LDA predicts that rock-salt lithium chloride in Fm-3m has a mean electron mass of 0.47 m_e.